Pca2_1 Hf0.5Zr0.5O2 (100) slab in vacuum (6 cation layers), polar axis c, Hf and Zr in alternate planes, 1×2 cell, bare, doped with 1 La for Hf and 1 F for O per 51 Å² cell, dopants in the second cation layer at the face with the lower vacuum level before doping by r²SCAN+rVV10 (remark: this method missed its lab check) → dopant segregation energy (mid-film reference, negative when segregation is favored) -0.459 eV per La
I41/amd TiO2 (anatase) as a freestanding (101) slab 6 cation layers thick, 2×1 cell, bare, doped with 1 La for Ti and 1 F for O per 39 Å² cell, dopants in the outermost cation layer by PBEsol on r²SCAN+rVV10 geometries (remark: the same calculation in r2SCAN+rVV10 missed its lab check) → dopant segregation energy (mid-film reference, negative when segregation is favored) -1.553 eV per La